WB (C2/c) was studied in r2SCAN+rVV10, where its average DOS within approximately ±0.4 eV of the Fermi level equals 0.287 states/eV per atom.

L12 LaPb3 (Pm-3m) was studied in r2SCAN, where its average DOS within approximately ±0.4 eV of the Fermi level equals 0.548 states/eV per atom, its modulus of rigidity (Hill average) equals 23.29 GPa, its modulus of elasticity (Hill average) equals 60.84 GPa, its C11 equals 74.36 GPa, its C12 equals 41.43 GPa and its C44 equals 29.37 GPa.

AuPt (P4/mmm, tetragonal) was studied in SCAN (remark: doubtful), where its average DOS within approximately ±0.4 eV of the Fermi level equals 0.731 states/eV per atom.

Within LDA, Nb2AsP (Imm2, orthorhombic) (remark: doubtful: the average over energy may be far from the value at the Fermi level itself, and can even change the other way) is found to have an average DOS within approximately ±0.4 eV of the Fermi level of 0.302 states/eV per atom.

Substitutional arsenic on the zinc site in ZnLi3 (Fm-3m, cubic) (1 in 8) was studied in PBEsol, where its average DOS within approximately ±0.4 eV of the Fermi level equals 0.384 states/eV per atom.

Within r2SCAN, substitutional ruthenium on the cobalt site (next to 4 Co, 4 Mo and 4 Rh) in Co3Rh3MoTi (P4mm, tetragonal) (1 in 12) is found to have an average DOS within approximately ±0.4 eV of the Fermi level of 0.784 states/eV per atom.

Cd4YSbS4 (P4/mmm, tetragonal) was studied in PBEsol, where its average DOS within approximately ±0.4 eV of the Fermi level equals 0.204 states/eV per atom.

Within PBEsol, substitutional arsenic on the nitrogen site (site 2 of 4) in Nb5Hf3N8 (Pmm2, orthorhombic) (1 in 16) is found to have an average DOS within approximately ±0.4 eV of the Fermi level of 0.323 states/eV per atom.

Al2CuIr (Pmmm, orthorhombic) (under -3% of biaxial strain in the (100) plane) was studied in optB88-vdW, where its average DOS within approximately ±0.4 eV of the Fermi level equals 0.327 states/eV per atom.

Within PBEsol, a neutral Si vacancy (site 3 of 3) in TaSi3C4 (Cm) (24-atom cell) (remark: doubtful: a label or description may not fit the structure that was computed) is found to have an average DOS within approximately ±0.4 eV of the Fermi level of 0.264 states/eV per atom.

Substitutional manganese on the niobium site in CrW2NbP2 (P4mm, tetragonal) (1 in 4) was studied in PBE, where its average DOS within approximately ±0.4 eV of the Fermi level equals 0.592 states/eV per atom, its degree of spin polarisation around EF equals 0.94 % and its maximum spin magnetic moment on a single atom equals 1.168 μB.

Within LDA, CsB3C5 (Amm2, orthorhombic) (remark: doubtful) is found to have an average DOS within approximately ±0.4 eV of the Fermi level of 0.179 states/eV per atom.

Within PBEsol, a neutral B interstitial in TiMo2Si6 (C222) (36-atom cell) is found to have an average DOS within approximately ±0.4 eV of the Fermi level of 0.330 states/eV per atom.

Within revPBE, a neutral Ti vacancy in rock-salt TiN (Fm-3m) (32-atom cell) is found to have an average DOS within approximately ±0.4 eV of the Fermi level of 0.410 states/eV per atom.

SnZrSe3Te (P3m1, trigonal) was studied in rev-vdW-DF2, where its average DOS within approximately ±0.4 eV of the Fermi level equals 0.181 states/eV per atom.

Y substituting for Hf in HfTiSi4 (P-1) (1 in 6) was studied in r2SCAN, where its average DOS within approximately ±0.4 eV of the Fermi level equals 0.237 states/eV per atom.

Within PBE, Nb3SrO6 (R3m, rhombohedral) is found to have an average DOS within approximately ±0.4 eV of the Fermi level of 0.443 states/eV per atom.

Within PBE+D3(BJ), a neutral H interstitial in TiPtSSe3 (P3m1) (24-atom cell) (remark: doubtful) is found to have an average DOS within approximately ±0.4 eV of the Fermi level of 0.350 states/eV per atom.

Within PBE, substitutional strontium on the barium site in ZnCuBaAs2 (I-4m2, tetragonal) (1 in 5) is found to have an average DOS within approximately ±0.4 eV of the Fermi level of 0.395 states/eV per atom.

Fe substituting for Cu (site 2 of 2) in MgCu2 (R-3m) (under -1.5% of biaxial strain in the (111) plane, 6.25% Fe) was studied in PBEsol, where its average DOS within approximately ±0.4 eV of the Fermi level equals 0.458 states/eV per atom, its degree of spin polarisation around EF equals -18.10 %, its total spin moment per cell equals 2.139 μB and its maximum spin magnetic moment on a single atom equals 2.253 μB.

Substitutional magnesium on the silicon site (site 1 of 5) in Si5C (C2/m, monoclinic) (1 in 20) was studied in r2SCAN, where its average DOS within approximately ±0.4 eV of the Fermi level equals 0.123 states/eV per atom.

TaMoS4 (P-6m2, hexagonal) was studied in r2SCAN, where its average DOS within approximately ±0.4 eV of the Fermi level equals 0.328 states/eV per atom.

Within PBE, a neutral N interstitial in HfZrTi2N4 (I-4m2) (32-atom cell) is found to have an average DOS within approximately ±0.4 eV of the Fermi level of 0.373 states/eV per atom.

Ag5CdSn2 (Pmm2) was studied in r2SCAN+D3(BJ), where its average DOS within approximately ±0.4 eV of the Fermi level equals 0.251 states/eV per atom.

Within AM05, Pt2Ni2Cd3Sn3 (Pm) is found to have an average DOS within approximately ±0.4 eV of the Fermi level of 0.349 states/eV per atom.

Within PBE, NbTa2Hf2C5 (Cm, monoclinic) (remark: doubtful: it relaxed to a cell whose proportions differ from the given one's by over 8%) is found to have an average DOS within approximately ±0.4 eV of the Fermi level of 0.278 states/eV per atom.

Within r2SCAN+D3(BJ)-ATM, Sc substituting for Zr in HfZrTiN3 (P3m1) (25% Sc) is found to have an average DOS within approximately ±0.4 eV of the Fermi level of 0.328 states/eV per atom.

Within LDA, a neutral nitrogen interstitial defect in Nb3CrS6 (P6322, hexagonal) (40-atom cell) is found to have an average DOS within approximately ±0.4 eV of the Fermi level of 0.328 states/eV per atom, a degree of spin polarisation around EF of 27.21 %, a total spin moment per cell of 10.93 μB and a maximum spin magnetic moment on a single atom of 2.447 μB.

Si3CGe2 (I-4m2, tetragonal) was studied in PBE, where its average DOS within approximately ±0.4 eV of the Fermi level equals 0.113 states/eV per atom.

S substituting for N (site 3 of 8) in Zr3Ti4NbN8 (Pm) (6.25% S) was studied in vdW-DF-C09, where its average DOS within approximately ±0.4 eV of the Fermi level equals 0.385 states/eV per atom.

In3Ni (C2/m, monoclinic) was studied in PBE, where its average DOS within approximately ±0.4 eV of the Fermi level equals 0.480 states/eV per atom.

Within PBEsol, a neutral N interstitial in HfTiMo2Si4 (Pm) (32-atom cell) is found to have an average DOS within approximately ±0.4 eV of the Fermi level of 0.550 states/eV per atom.